Computed values

Task: estimate the r²SCAN result for Sn4Ge5Si5 (space group R3m) (-2% biaxial strain in the (0001) plane).
Answer: volume per atom 24.3 A^3/atom